Co3IrNb2 [P6_3/mmc] was studied in DFT (PBEsol), where its electronic DOS in a window of about ±0.4 eV centered on the Fermi energy equals 1.298 states/eV per atom, its Voigt–Reuss–Hill shear modulus equals 100.4 GPa, its VRH Young's modulus equals 268.4 GPa, its elastic tensor component C11 equals 453.3 GPa, its elastic tensor component C12 equals 196.8 GPa and its elastic tensor component C13 equals 185.8 GPa.

Within DFT (r2SCAN), Ti substituting for Ta (next to 8 Ta) in Ta8Pt [Fmmm] (1 in 32) is found to have an electronic DOS in a window of about ±0.4 eV centered on the Fermi energy of 0.874 states/eV per atom.

Within HISS, Cd substituting for Pd (site 2 of 3) in Zr3Pd5 [P4/mmm] (1 in 20) is found to have an electronic DOS in a window of about ±0.4 eV centered on the Fermi energy of 0.399 states/eV per atom.

Within HSEsol, Ga12TiY3 [P4/mmm] is found to have an electronic DOS in a window of about ±0.4 eV centered on the Fermi energy of 0.352 states/eV per atom.

A Mg_Ag center (4-fold site) in Bi4Ag3PdBa2 [P-4m2] (8.33% Mg-doped) was studied in DFT (PBEsol) (remark: doubtful), where its electronic DOS in a window of about ±0.4 eV centered on the Fermi energy equals 0.408 states/eV per atom.

A neutral La interstitial in La2Zn2In [P4/mbm] (30-atom cell) was studied in WC, where its electronic DOS in a window of about ±0.4 eV centered on the Fermi energy equals 0.820 states/eV per atom.

CuCo [P3m1] was studied in WC, where its electronic DOS in a window of about ±0.4 eV centered on the Fermi energy equals 0.809 states/eV per atom, its near-EF spin polarization equals -51.06 % and its max. atomic spin moment ms equals 1.634 μB.

Mo5W2 [I4/mmm] was studied in DFT (r2SCAN), where its electronic DOS in a window of about ±0.4 eV centered on the Fermi energy equals 0.542 states/eV per atom.

A Ti_Co center in GaCoMn2 [F-43m] (12.5% Ti-doped) was studied in AM05 (remark: doubtful), where its electronic DOS in a window of about ±0.4 eV centered on the Fermi energy equals 1.053 states/eV per atom, its near-EF spin polarization equals -20.55 %, its net magnetic moment of the simulation cell (spin only) equals 55.57 μB and its max. atomic spin moment ms equals 3.133 μB.

Mo2W5Ta [I4/mmm] was studied in r2SCAN+SOC, where its electronic DOS in a window of about ±0.4 eV centered on the Fermi energy equals 0.396 states/eV per atom.

Ga2InAg8 [Cm] was studied in DFT (r2SCAN), where its electronic DOS in a window of about ±0.4 eV centered on the Fermi energy equals 0.274 states/eV per atom and its energy relative to the composition-weighted average of Ag8In3 and Ag8Ga3 in their C2/m forms equals 3.816 meV atom⁻¹.

A neutral Mg-on-Mn antisite in Mg2MnPd3 [P-3m1] (36-atom cell) was studied in DFT (r2SCAN) (remark: not the ground state), where its electronic DOS in a window of about ±0.4 eV centered on the Fermi energy equals 0.394 states/eV per atom, its near-EF spin polarization equals -14.70 %, its net magnetic moment of the simulation cell (spin only) equals 22.89 μB and its max. atomic spin moment ms equals 4.144 μB.